DFT results

YBaKB6O12 [R3, no. 146]
functional: MPB, on r2SCAN with the gap of HSE06
short-wavelength limit of anomalous group-velocity dispersion in a waveguide: 617 nm

CaTi2SnO6 [Pmc21]
functional: MPB, on r2SCAN with the gap of HSE06
short-wavelength limit of anomalous group-velocity dispersion in a waveguide: 732 nm

Nb6SrO16 [Amm2, no. 38]
functional: MPB, on r2SCAN with the gap of HSE06
short-wavelength limit of anomalous group-velocity dispersion in a waveguide: 708 nm

ScNaGe2O6 pyroxene
functional: MPB, on r2SCAN with the gap of HSE06
short-wavelength limit of anomalous group-velocity dispersion in a waveguide: 639 nm

CaBaGe [Pnma, no. 62]
functional: MPB, on r2SCAN with the gap of HSE06
short-wavelength limit of anomalous group-velocity dispersion in a waveguide: 2199 nm

AlS [R3m, no. 160]
functional: MPB, on r2SCAN with the gap of HSE06
short-wavelength limit of anomalous group-velocity dispersion in a waveguide: 774 nm

CdCu2SiSe4 [Pmn2_1, no. 31]
functional: MPB, on r2SCAN+rVV10 with the gap of HSE06
short-wavelength limit of anomalous group-velocity dispersion in a waveguide: 930 nm

h-InYO3
functional: MPB, on r2SCAN with the gap of HSE06
short-wavelength limit of anomalous group-velocity dispersion in a waveguide: 698 nm

Al4SiC4 [P6_3mc, no. 186]
functional: MPB, on r2SCAN with the gap of HSE06
remark: the shortest wavelength that was tried
short-wavelength limit of anomalous group-velocity dispersion in a waveguide: 713 nm

Ti4ZrSr5O15 [R-3m, no. 166]
functional: MPB, on r2SCAN with the gap of HSE06
short-wavelength limit of anomalous group-velocity dispersion in a waveguide: 680 nm

ZnMg3Te4 [I-42m, no. 121]
functional: MPB, on r2SCAN with the gap of HSE06
short-wavelength limit of anomalous group-velocity dispersion in a waveguide: 799 nm

SnTi4O10 [P-1, no. 2]
functional: MPB, on r2SCAN with the gap of HSE06
short-wavelength limit of anomalous group-velocity dispersion in a waveguide: 640 nm

BeZn3Te4 [P-43m, no. 215], gap: own
functional: MPB, on r2SCAN
short-wavelength limit of anomalous group-velocity dispersion in a waveguide: 772 nm

Ti3ZrRa4O12 [I4mm, no. 107]
functional: MPB, on r2SCAN with the gap of HSE06
short-wavelength limit of anomalous group-velocity dispersion in a waveguide: 659 nm

Sc4Ba3O9 [R-3m, no. 166], gap: G0W0
functional: MPB, on r2SCAN with the gap of G0W0@r2SCAN
short-wavelength limit of anomalous group-velocity dispersion in a waveguide: 581 nm

Ta4Sr5O15 [P-3m1, no. 164]
functional: MPB, on r2SCAN with the gap of HSE06
short-wavelength limit of anomalous group-velocity dispersion in a waveguide: 601 nm

Ba2CdS3 [Pnma]
functional: MPB, on r2SCAN+rVV10 with the gap of HSE06
short-wavelength limit of anomalous group-velocity dispersion in a waveguide: 735 nm

SnTi3O8 [P2, no. 3]
functional: MPB, on r2SCAN with the gap of HSE06
short-wavelength limit of anomalous group-velocity dispersion in a waveguide: 654 nm

chalcopyrite LiGaTe2 [I-42d], gap: own
functional: MPB, on r2SCAN+rVV10
short-wavelength limit of anomalous group-velocity dispersion in a waveguide: 927 nm

SnAl2Te [I-42d, no. 122]
functional: MPB, on r2SCAN+rVV10 with the gap of HSE06
short-wavelength limit of anomalous group-velocity dispersion in a waveguide: 845 nm

Ti3Ca2O8 [C2/m, no. 12]
functional: MPB, on r2SCAN with the gap of HSE06
short-wavelength limit of anomalous group-velocity dispersion in a waveguide: 661 nm

Ruddlesden-Popper Ti2Ca3O7
functional: MPB, on r2SCAN with the gap of HSE06
short-wavelength limit of anomalous group-velocity dispersion in a waveguide: 672 nm

SnCdRb2Te4 [I-42m, no. 121], gap: G0W0
functional: MPB, on r2SCAN with the gap of G0W0@r2SCAN
short-wavelength limit of anomalous group-velocity dispersion in a waveguide: 850 nm

Mg2SrSb2 [P-3m1, no. 164]
functional: MPB, on r2SCAN with the gap of HSE06
remark: the shortest wavelength that was tried
short-wavelength limit of anomalous group-velocity dispersion in a waveguide: 913 nm